Simulation summary

Na2HCl (R-3m) (+1% biaxial strain in the (10-10) plane) was studied in PBEsol+D3(BJ), where its minimum optical phonon frequency ω_min at the Γ point (imaginary modes negative) equals 145.6 cm^-1. Within PET-OMAD-S (machine-learned potential), TiPd2Hg (#225) is found to have a minimum optical phonon frequency ω_min at the Γ point (imaginary modes negative) of 114.1 cm^-1.